Calculated properties

1. MnBiSe2I (C2/m): PBEsol (remark: not the ground state) calculated largest eigenvalue gap in the neighborhood of the Fermi level 0.377 eV, calculated HOMO-LUMO energy gap ΔEHL 0.377 eV